Within r²SCAN, C-type O₃Pm₂ (300 K) is found to have a frequency ω at which the normalized cumulative κL of 100 nm grains reaches 50% of 65 cm^-1 and a frequency ω at which the normalized cumulative κL of 100 nm grains reaches 90% of 140 cm^-1.